Computed values

crystal & space group & functional & remark & energy of mixing from SnGeO4 and SnSiO4 in the Immm structure [meV/atom] \\
\hline
Sn4SiGe3O16 & Imm2, orthorhombic & r2SCAN+rVV10 & doubtful: the cell and its end members may not have kept one structure & 4.832 \\